Simulation summary

[DFT (LDA)] CsNbS2 (P-6m2): E_form = -1.3 eV atom⁻¹
[B3PW91] MgHg4STe4 (I-4m2), +1.5% biaxial strain in the (001) plane, other dimensions held: calculated direct gap Eg,dir = 0.556 eV
[DFT (PBEsol)] SrMgZn2Ge2 (P-3m1), -1.6% biaxial strain in the (0001) plane (remark: without LO-TO splitting): highest Γ-point phonon frequency = 237 cm^-1
[hybrid DFT (HSE06)] BiAlO3 (Cm): maximum zone-centre vibrational frequency of the computational cell = 766.5 cm^-1
[rVV10] ScSb2Se2S2Br (C2/m), +1% uniaxial strain along [010]: volume = 26 Å³/atom
[MN15] Ba2MgSeO6 (Fm-3m): calculated direct gap Eg,dir = 5.421 eV
[PET-MAD-S 1.6 (machine-learned potential)] KAgPo (P4/nmm): volume = 32 Å³/atom
[DFT (PBEsol)] SrMgSe2 (R3m): hole effective mass mh* harmonically averaged over directions = 0.339 m_0, shear modulus (VRH average) = 29.12 GPa, Hill-averaged Young's modulus = 73.78 GPa, C11 = 86.50 GPa, C12 = 37.95 GPa